First-principles data

crystal	space group	case	method	result
HfN$_{4}$Si$_{2}$	Pm, #6	-	PBEsol	highest zone-centre vibration of the computed cell 1012 cm⁻¹
ordered Na$_{0.75}$Li$_{0.25}$Cl	Pm-3m, #221	-	PET-OMat-S (machine-learned potential)	highest zone-centre vibration of the computed cell 195.5 cm⁻¹
FNb$_{2}$O$_{7}$Sb	Amm2, #38	-	SevenNet-0 (machine-learned potential)	highest zone-centre vibration of the computed cell 804.7 cm⁻¹
zinc selenide (ZnSe)	Fm-3m, #225	-	optB88-vdW	highest zone-centre vibration of the computed cell 159.3 cm⁻¹
Cd2TeSe	P-4m2	-	bond-order (force field)	highest zone-centre vibration of the computed cell 218.4 cm⁻¹; energy of mixing from CdTe and CdSe in the F-43m structure 8.488 meV/atom
antimony oxybromide (SbOBr)	P4/nmm, #129	-	PBE+D3(BJ)	highest zone-centre vibration of the computed cell 465.8 cm⁻¹
AgBiCrMoO$_{8}$	I-4, #82	-	MACE-MPA-0 (machine-learned potential)	highest zone-centre vibration of the computed cell 834.2 cm⁻¹; energy of mixing from AgBiCr2O8 and AgBiMo2O8 in the I-4 structure -5.731 meV/atom
ordered InAs$_{0.25}$Sb$_{0.75}$	Amm2, #38	-	PBEsol	highest zone-centre vibration of the computed cell 193.7 cm⁻¹
Ga$_{2}$SSe$_{2}$TeTl$_{2}$	Fmm2, #42	-	PET-OMAD-S (machine-learned potential)	highest zone-centre vibration of the computed cell 321.9 cm⁻¹
t-hafnium oxide	-	-	revPBE	highest zone-centre vibration of the computed cell 690.3 cm⁻¹
ordered SiSe$_{0.5}$S$_{1.5}$	Cm, #8	-	PET-OMAD-S+D3(BJ) (machine-learned potential)	highest zone-centre vibration of the computed cell 594.5 cm⁻¹; energy of mixing from SiSe2 and SiS2 in the Ibam structure 4.569 meV/atom
rhombohedral lanthanum aluminate	R-3c, #167	-	SevenNet-l3i5 (machine-learned potential)	highest zone-centre vibration of the computed cell 717.7 cm⁻¹
AsB$_{2}$N	P3m1, #156	-	GFN1-xTB (tight binding)	highest zone-centre vibration of the computed cell 918.4 cm⁻¹
rocksalt sodium fluoride	Fm-3m, #225	-	PBE	highest zone-centre vibration of the computed cell 274.7 cm⁻¹
luzonite-type In$_{0.25}$Ga$_{0.75}$N	-	-	PBEsol	highest zone-centre vibration of the computed cell 650.2 cm⁻¹; energy of mixing from InN and GaN in the F-43m structure 41.71 meV/atom
A15 Nb$_{3}$Pb	-	-	MACE-MPA-0 (machine-learned potential)	highest zone-centre vibration of the computed cell 144.7 cm⁻¹
rocksalt lead telluride	-	-	PBEsol	highest zone-centre vibration of the computed cell 81.34 cm⁻¹
HfO$_{8}$Si$_{2}$Sn	Cm, #8	-	MACE-MPA-0 (machine-learned potential)	highest zone-centre vibration of the computed cell 809.8 cm⁻¹
calcium metasilicate (CaSiO$_{3}$)	R-3c, #167	-	PBE	highest zone-centre vibration of the computed cell 1053 cm⁻¹
Ge$_{4}$SiTa$_{3}$	P-43m, #215	-	PET-OMat-S (machine-learned potential)	highest zone-centre vibration of the computed cell 305.8 cm⁻¹
GeO$_{8}$Si$_{2}$Sn	P2/m, #10	-	rigid-ion Morse (force field)	highest zone-centre vibration of the computed cell 969.6 cm⁻¹; energy of mixing from GeSi3O8 and GeSn3O8 in the P2/m structure 47.06 meV/atom
CdO$_{6}$TaV	Cm, #8	-	PBEsol	highest zone-centre vibration of the computed cell 865.5 cm⁻¹
wurtzite tin carbide	P6$_{3}$mc, #186	-	SevenNet-l3i5 (machine-learned potential)	highest zone-centre vibration of the computed cell 615.1 cm⁻¹
ScGaN2	C2/m	-	PBEsol	highest zone-centre vibration of the computed cell 638.9 cm⁻¹
MoW2S6	Cm	-	PBE+D3(BJ)	highest zone-centre vibration of the computed cell 446.3 cm⁻¹; energy of mixing from MoS2 and WS2 in the R3m structure -2.251 meV/atom
CdHg$_{3}$S$_{3}$Te$_{3}$Zn$_{2}$	Cm, #8	-	r2SCAN	highest zone-centre vibration of the computed cell 292.2 cm⁻¹; energy of mixing from CdHgSTe and ZnHgSTe in the R3m structure -0.365 meV/atom
GeO$_{6}$Ti$_{2}$	C2, #5	-	PBE	highest zone-centre vibration of the computed cell 939.8 cm⁻¹; energy of mixing from GeO2 and TiO2 in the P3221 structure -1.255 meV/atom
aluminum nitride (AlN)	-	freestanding sheet	PBEsol	highest zone-centre vibration of the computed cell 875.2 cm⁻¹
ordered ZnSe$_{0.75}$S$_{0.25}$	P-43m, #215	-	PBE	highest zone-centre vibration of the computed cell 268.9 cm⁻¹; energy of mixing from ZnS and ZnSe in the F-43m structure 7.343 meV/atom
ordered InSb$_{0.5}$As$_{0.5}$	P-4m2, #115	-	PBE	highest zone-centre vibration of the computed cell 184.0 cm⁻¹; energy of mixing from InAs and InSb in the F-43m structure 21.29 meV/atom
PbS$_{4}$Sn$_{3}$	Pm-3m, #221	-	PBE	highest zone-centre vibration of the computed cell 137.6 cm⁻¹
rocksalt magnesium selenide	-	-	MACE-MPA-0 (machine-learned potential)	highest zone-centre vibration of the computed cell 205.1 cm⁻¹